Simulation summary

At the DFT (r2SCAN) level, TaMnCoAl [F-43m] shows a net magnetization of 0.00 μ_B/atom.
At the r2SCAN+rVV10 level, RbTlPbO2 [C2/m] shows a formation energy of -1.17 eV atom⁻¹.
At the hybrid DFT (HSE06) level, tetragonal Al1 Te2 Tl1 [I4/mcm] shows a formation energy of -0.57 eV atom⁻¹.
According to r2SCAN+rVV10, CsH [P63/mmc] has a net magnetization of 0.00 μ_B/atom.
According to DFT (r2SCAN), MnIrBeSi [F-43m] has a largest local moment of 3.50 μB, a saturation magnetisation μ_0M_s of 0.94 T, a modulus of the electron spin polarization P(EF) of 92 % and a lowest energy among non-FM spin configurations, referenced to FM of 168.2 meV per magnetic atom.
At the DFT (r2SCAN) level, barite-type CaSO4 [Pnma] shows a volumetric mass density of 3.20 g/cm³, an energy above the lowest-energy combination of other phases of 44 meV atom⁻¹ and a crystal binding energy relative to isolated atoms of 5.08 eV atom⁻¹. Experimentally, CaSO4 (Cmcm) has a cohesive energy of 2887.8 kJ/mol (298.15 K, enthalpy of atomisation at 298 K). Experimentally, CaSO4 (anhydrite, Cmcm) has a density of 2.93 g/cm³.
According to DFT (r2SCAN), hexagonal Be1 F4 K1 Li1 [P6_3] has a V/N of 13.4 A^3/atom.
According to r2SCAN+rVV10, rock-salt ErSb [Fm-3m] has an energy released on N2 uptake of 3.22 eV per molecule.